1. initially bare 4H-SiC(11-20) after adsorption of 7.5 Cl per nm², reaction 1/2 Cl2(g) → Cl(surface), simulation cell with a 1.07 nm² cross-section parallel to the surface: RPBE//r²SCAN+rVV10 (remark: r2SCAN+rVV10 missed its lab check on metals) mean ΔE_rxn from zero up to this coverage -1.69 eV, incremental reaction energy, averaged from 3.7 per nm² up to this coverage -1.57 eV
2. the aqueous cleavage of the Si-O bond of SiH2(GeH3)-OH (a cluster model of SiGe) by acid hydrolysis with H3O⁺, 3 further explicit waters, etchant at 1 mol/L, associative path: PBE0-D3(BJ)/SMD//B3LYP-D4 (remark: this method missed its lab check; in ωB97M-V/SMD it lies below a neighboring minimum, so is no barrier from that side; probably too high, as the hydronium must stay beside the bond) Gibbs free energy of the first transition state (Si-O bond formation and H transfer) relative to the separated reactants at 25 °C 41.9 kJ mol⁻¹, Gibbs energy of the Si–O cleavage/H-transfer transition state TS2 at 25 °C relative to the reactants at infinite separation 44.2 kJ mol⁻¹
3. baddeleyite (ZrO2), Sc_Zr-Ta_Zr, charge +1, spin 1/2, about C1 symmetry, nucleus: O with 3 Zr at 2.06 to 2.16 Å, 2.73 Å from the atom with the most spin: HSE06 isotropic part of the ¹⁷O hyperfine tensor -3.60 MHz, anisotropic part b of the ¹⁷O hyperfine interaction (A∥ = a_iso + 2b) -5.11 MHz, spin density integrated over the atom's Voronoi cell 0.028 electrons, local s-channel spin population (PAW-sphere projection) 0.001 electrons, p-orbital spin population in the atom's PAW sphere 0.026 electrons
4. monoclinic HfO2, C_O-Mg_Hf, charge +1, spin 1/2, on the O site with 3 Hf at a mean 2.08 Å, about C1 symmetry, nucleus: O with 1 C at 1.43 Å, 2 Hf at 2.19 to 2.21 Å and 1 Mg at 2.46 Å, 1.43 Å from the atom with the most spin: PBEsol on HSE06 geometries isotropic part of the ¹⁷O hyperfine tensor -4.16 MHz, anisotropic part b of the ¹⁷O hyperfine interaction (A∥ = a_iso + 2b) -16.5 MHz, ¹⁷O nuclear quadrupole coupling e²Qq/h -6.76 MHz, spin density integrated over the atom's Voronoi cell 0.100 electrons
5. glassy In2O3, O atom (bonded to 3 In at 2.04 to 2.12 Å), quenched sample no. 7, free of defects: LAK on r²SCAN geometries (remark: such values missed their lab check; a learned potential made the glass) nuclear quadrupole coupling constant C_Q of ¹⁷O 5.04 MHz
6. one CO2 molecule on free-standing monolayer h-BN with a 13-atom hole (the three rings about one B) whose 9 rim atoms each carry one H: RPBE-D3(0) on r²SCAN+rVV10 geometries (remark: r2SCAN+rVV10 missed its lab check on the few such cases measured; partly strain, at r2SCAN+rVV10's lattice constant; only a gas that has settled in a well meets a barrier) energy at the translocation transition state relative to the isolated gas species and membrane -0.247 eV
7. Cu (Fm-3m), Br trapped at a vacancy, Br next to 12 Cu, including the vacancy's formation, Br taken from Br2 gas: RPBE on rescaled r²SCAN geometries (remark: not checked against measurements) heat of solution without zero-point correction 2.21 eV, impurity solution energy after r2SCAN zero-point correction 2.22 eV
8. bare amorphous InGaZnO4, one impact of a neutral 35 eV Ar atom, incidence along the surface normal, lateral distance 0.86 Å to the O atom 2.0 Å below the top and 1.02 Å to the Zn atom 2.0 Å below the top, slab temperature 0 K, at peak projectile force: r²SCAN+rVV10 on r²SCAN geometries (remark: not checked against measurements; one trajectory, not a mean; a learned potential made the glass) potential energy relative to the slab at rest and the projectile at infinity 18.87 eV
9. aqueous conversion of [Ce(O2)(H2O)7]²⁺ (distorted tricapped trigonal prismatic, singlet, ligand bound by 2 O) to [Ce(O2)(H2O)6]²⁺ (dodecahedral, singlet, ligand bound by 2 O), balanced by liquid water; ligand, in any protonation state: peroxide: LC-ωPBE-D3(BJ)/SMD//B3LYP-D4 with no outer waters (remark: not checked against measurements) ΔG°(25 °C) -11.2 kJ mol⁻¹
10. aqueous reaction of water with the InN model cluster InF2(H2O)-NHIn(OH)2(H2O) that breaks the In–N bond, 3 extra explicit H2O, pure water, hydrolysis reaction: ωB97M-V/C-PCM//B3LYP-D4 (remark: this method missed its lab check; the change with temperature is unreliable; the metal has fewer neighbors than in many solids, so may react far more easily than its film; the metal may hold too few waters; ωB97M-V's barriers on metals are below measured ones; forms with a further bridge, which can be much lower, were left out) log10 of the per-bond transition state theory rate in s⁻¹ at 80 °C in pure H2O 2.3, log10 of the per-bond transition state theory rate in s⁻¹ at 160 °C in pure H2O 4.1
11. SnSSe (S-Sn-Se from the top) on ZrS2 in the AbC BcA stacking, stacking written from the bottom layer up, anion sites capitalized, lattice mismatch fully accommodated by strain: r²SCAN+rVV10 (remark: not checked against measurements) interlayer sliding energy measured from the AbC AbC registry 12.60 meV per unit cell, interlayer separation measured between the facing planes of atoms 3.178 Å, electrostatic potential offset between vacuum plateaus (top minus bottom) -324.7 mV, rigid-layer shear mode frequency 13.4 1/cm, ω_LBM (rigid layers) 33.0 1/cm, interlayer electron transfer (bottom to top) 0.42 ×10¹² cm⁻²
12. HfO2/SiO2 on Si(110), O atom (bonded to 1 H at 0.97 Å and 2 Hf at 2.15 to 2.26 Å; bonded to the added H; 4.7 Å into the amorphous HfO2 from the SiO2/HfO2 interface nearest the channel's lower face) at interstitial H (charge +1; 5.2 Å into the amorphous HfO2 from the SiO2/HfO2 interface nearest the channel's lower face) in a stack: HSE06 ΔSCF (remark: atoms' shifts narrowly missed their lab check; one small model of the interface; includes a wider rearrangement of the stack) ΔBE (O 1s, same atom, with defect minus without) 1.33 eV
13. diamond-cubic Ge (Fd-3m), P_Ge-Sn_Ge, at the measured lattice, charge +1, atom: Sn with 1 P at 2.56 Å and 3 Ge at 2.59 to 2.60 Å, part of the defect: r²SCAN ΔSCF (remark: such values missed their lab check, which had only other elements; one k-point can split like atoms by about 0.3 eV) Sn 3d XPS chemical shift vs. Sn on the Ge site (q = 0) 0.58 eV, initial-state Sn 3d binding-energy shift with respect to the Sn_Ge defect with charge 0 0.55 eV, final-state component of the Sn 3d CLS (vs. Sn_Ge with q = 0) 0.03 eV
14. bare β-Ga2O3(010), ordered monolayer of the amine C18H39N (R-NH2 → RNH2*, R = octadecyl), 2.91 molecules per nm², 2 per cell: optB88-vdW on rev-vdW-DF2 geometries (remark: not checked against measurements; the uncoated surface has a lower, rebuilt form; includes a rearrangement of the surface) energy of reaction per attached molecule starting from the unfunctionalised substrate and the gas (negative if downhill) -3.72 eV
15. polar o-HfO2 with 12.5% of the cations replaced by Gd and 3.12% of the O sites left vacant as compensation, (001) film under +2% biaxial strain, one quasirandom Hf28Gd4O62 supercell, lowest of the unconstrained polarization-reversal paths found, 32 f.u. reversed: LDA (remark: not checked against measurements) activation barrier for ferroelectric switching 36.7 meV per formula unit
16. one H2 molecule on free-standing graphene with a trivacancy, bond-broken, chemisorbed state: RPBE-D3(0) on r²SCAN+rVV10 geometries (remark: bonds of the sheet break open; one such state, which may not be the lowest) total m_spin 1.96 μ_B
17. silicon diffusion along the coincidence-site-lattice interface between copper (111) and nitrogen-terminated TiN(111), 4:3 lattice match, 30° rotation, strains of -2.4% and -2.4% in TiN: RPBE (remark: the same calculation in r2SCAN missed its lab check; an idealized interface) energy difference between substitutional Si and the most stable state of Si there 0.00 eV, ΔE(Si_Cu–V_Cu) vs. the lowest-energy Si configuration there 0.14 eV
18. bare (10-10)-oriented β-Si3N4 surface, C atom (in C3H9Si; bonded to 3 H and Si; C-Si 1.88 Å) of reacted SiMe3Cl (split into C3H9Si (on N) and Cl (on Si)), at a coverage of 0.76/nm²: PBEsol ΔSCF on r²SCAN+rVV10 geometries (remark: not checked against measurements; other products may be lower) ΔBE(C 1s) vs. C bonded to 3 H and 1 Si in Me3SiCl(g) -0.61 eV
19. O-terminated IrO2(100) / ZrO2 (001) (monoclinic, space group P21/c) / O-terminated IrO2(100) capacitor with shorted electrodes, 8 cation planes thick, clamped to the polar phase's lattice, twofold axis a along the polar phase's long axis, rutile IrO2 strained to fit the film, single domain: spin-polarized r²SCAN+rVV10 on geometries relaxed without spin (remark: not checked against measurements; an electrode reconstructed; an electrode reconstructed in the reference capacitor; an interface reacted in the reference capacitor; the film didn't stay polar in the reference capacitor) energy relative to the same capacitor with a film that started polar 44 meV per formula unit
20. amorphous-state AlOF, ligand transfer F* + HI → I* + HF, which hands I to a top Al atom (originally bonded to 4 F and 2 O), simulation cell with a 1.39 nm² cross-section parallel to the surface: rev-vdW-DF2//r²SCAN+rVV10 (remark: r2SCAN+rVV10 missed its lab check on barriers; a higher saddle may lie on the way; a lower path may exist; one site of one small amorphous model; the barrier may be largely the molecule's release from another site; the starting site has a lower form) energy barrier from the adsorbed state 1.01 eV, transition-state energy relative to the separated reactants 0.42 eV, reverse barrier from the adsorbed products 0.00 eV, effective barrier including desorption, defined as the largest rise from any state to a later state 1.10 eV
21. the reaction CH3CCHCCH3* → CH3CCHCCH2* + H* on Al-terminated Ni2Al3(10-11): RPBE//rev-vdW-DF2 energy barrier for the surface reaction from the adsorbed initial state 1.04 eV
22. amorphous In-Zn mixed oxide with a molar In-to-Zn ratio of 5:1, Zn atom (bonded to 3 O; to 4 O without the defect; 1.93 Å from the defect) at an O vacancy with one H 2.8 Å away (charge -1; as H on metal; the missing O was bonded to 2 In and 1 Zn; the metals nearest to the vacant site are In at 1.8 Å, Zn at 1.9 Å, In at 2.5 Å, Zn at 2.7 Å and In at 3.6 Å): HSE06 on r²SCAN geometries (remark: such values missed their lab check; a learned potential made the glass; it may ionize in a larger cell; metals trap two of the electrons, and in HSE06 such forms are almost never as stable as charge +1) zinc-67 quadrupolar coupling C_Q 9.2 MHz
23. zinc-blende InAs (F-43m), point defect Cd_In, in the q = -1 charge state: r²SCAN separation between the cadmium atom and each of its 4 nearest arsenic atoms 2.64 Å
24. tetragonal HfSiO4 (I41/amd), point defect Bi_Hf, overall spin moment 1 μB when the defect charge is 0, 0 μB when it is -1: HISS (remark: such values missed their lab check) E_rel (q = 0, from the q = -1 geometry) 1.01 eV, Huang–Rhys factor for lattice relaxation after the charge-state change -1 → 0, evaluated in charge state 0 17, effective phonon energy ħΩ in charge state 0, along the 0/-1 configuration coordinate 51 meV, E_rel (q = -1, from the q = 0 geometry) 1.11 eV, Huang–Rhys factor for lattice relaxation after the charge-state change 0 → -1, evaluated in charge state -1 19, effective phonon energy ħΩ in charge state -1, along the 0/-1 configuration coordinate 52 meV